Compound	Symmetry	System	Theory	Net magnetic moment [μB per atom]
Zn2FeBiO6	Cmc21	-	PBE+U	0.48
NdBC	I4mm	fixed LaBC cell	GGA-PBEsol	0.99
VW2NbS8	P3m1	(0001) biaxial strain, ε_∥ = +2.25%, ε_⊥ = 0	vdW-DF2	0.07
double perovskite Sr2NiMoO6	I4/m	+3% strain applied along the [100] axis	LDA+U	0.20